Compound; Case; Functional; Result
intermediate in the aqueous cleavage of the Si-Si bond of Si(GeH3)2(OH)-SiH3 (a cluster model of SiGe) by HF; "3 further explicit waters, etchant at 1 mol/L, associative path; at this point: adduct"; B3LYP-D4/C-PCM; "Si–Si distance to the leaving group 2.349 Å; length of the new Si-F bond 1.791 Å; bond angle between the newly attached and departing groups 92 degrees"
the second transition state in the aqueous cleavage of the Si-Si bond of Si(SiH3)(OH)2-SiH3 (a cluster model of silicon) by water (helped by ethylenediamine); "3 further explicit waters, etchant at 1 mol/L, associative path; at this point: Si-Si breaks"; B3LYP-D4/C-PCM; "Si–Si distance to the leaving group 2.944 Å; magnitude of the imaginary frequency ν‡ 109 cm⁻¹"
intermediate in the aqueous cleavage of the Si-Si bond of Si(AsH2)(SiH3)(OH)-SiH3 (a cluster model of silicon with arsenic) by F⁻; "3 further explicit waters, etchant at 1 mol/L, associative path; at this point: adduct"; B3LYP-D4/C-PCM; "Si–Si distance to the leaving group 2.352 Å; length of the new Si-F bond 1.800 Å; bond angle between the newly attached and departing groups 93 degrees"
the intermediate in the aqueous oxidation of the Si-Si bond of SiHF-Si on an edge of a ten-atom cage cut from silicon and capped with H, as on a (100) face (a cluster model of silicon) by peracetic acid; "3 further explicit waters, etchant at 1 mol/L, multistep oxidation; at this point: adduct"; B3LYP-D4/C-PCM; "Si–Si distance to the leaving group 2.366 Å; length of the new Si-O bond 1.993 Å; bond angle between the newly attached and departing groups 82 degrees"